| compound | space group | case | method | remark | result |
|---|---|---|---|---|---|
| O8Sr6Zr | No. 225 | Zr_Sr defect, in the growth limit that most favours this defect | r²SCAN with HSE06 band edges | further charges may be stable | E_f(q = +2, EF = E_VBM) -6.84 eV |
| KNdS2 | R-3m | Nd vacancy, in the growth that favours it most | r²SCAN+rVV10 with HSE06 band edges | further charges may be stable | E_f(q = +3, EF = E_VBM) 1.07 eV; E_f(q = +2, EF = E_VBM) 1.75 eV; E_f(q = +1, EF = E_VBM) 2.14 eV; E_f(q = 0, EF = E_VBM) 3.67 eV; E_f(q = -1, EF = E_VBM) 4.69 eV; E_f(q = -2, EF = E_VBM) 5.88 eV |
| MgZnSe2 | I-42d | Li on Mg's site, in the growth that favours it most | r²SCAN+rVV10 with HSE06 band edges | further charges may be stable | E_f(q = +1, EF = E_VBM) 1.08 eV; E_f(q = 0, EF = E_VBM) 0.95 eV; E_f(q = -1, EF = E_VBM) 1.59 eV |
| H6Na2Pt | No. 225 | Na_i defect, host decomposition products as atomic reservoirs | r²SCAN with HSE06 band edges | - | E_f(q = +1, EF = E_VBM) -3.07 eV; E_f(q = 0, EF = E_VBM) 1.40 eV |
| Cu2GaInSe2Te2 | No. 5 | Mg_Cu defect, 2b site (0, 0.27, 0.5), under growth conditions most favorable to the defect | r²SCAN+rVV10 with HSE06 band edges | - | E_f(q = +1, EF = E_VBM) 0.10 eV; E_f(q = 0, EF = E_VBM) 1.06 eV |
| Cu2Ga2S3Se | No. 5 | Mg_Ga defect, in the growth limit that most favours this defect | r²SCAN with HSE06 band edges | - | E_f(q = 0, EF = E_VBM) 1.00 eV; E_f(q = -1, EF = E_VBM) 1.06 eV |
| CdCu2GeTe4 | No. 121 | Cd_Cu defect, in the growth limit that most favours this defect | r²SCAN+rVV10 with HSE06 band edges | - | E_f(q = +1, EF = E_VBM) 0.11 eV; E_f(q = 0, EF = E_VBM) 0.78 eV |
| CdCu2Se3SnTe | No. 8 | Se_Te defect, in the growth limit that most favours this defect | r²SCAN+rVV10 with HSE06 band edges | - | E_f(q = 0, EF = E_VBM) -0.06 eV |